Calculated properties

When an O vacancy near the a-Al$_2$O$_3$/c-In$_2$O$_3$(001) (bixbyite) interface (site in the amorphous Al$_2$O$_3$ film, 5.2 Å off interface 1, CN = 3 (Al)) is calculated with HISS (remark: one site in one model; one charge is only metastable; the defect moves or rebonds away from this site; not converged with the cell's size; the same calculation in HSE06 missed its lab check), the +1/0 thermodynamic transition level with respect to the VBM of bixbyite In$_2$O$_3$ is 4.90 eV.
We ran ωB97X-D3(BJ) on gaseous GaH2Ph⁺ (doublet, cation of: dihydrido(phenyl)gallium) and found that its Hirshfeld partial charge on gallium is 0.57 e, its charge from Hirshfeld population analysis on each terminal H bound to the central Ga is -0.08 e, its Hirshfeld charge on the phenyl ligand is 0.59 e, its Hirshfeld N$_α$ − N$_β$ for the Ga atom is 0.07, its Hirshfeld ρ$_s$ per terminal H at the central Ga is 0.01 and its Hirshfeld spin population on the phenyl ligand is 0.92.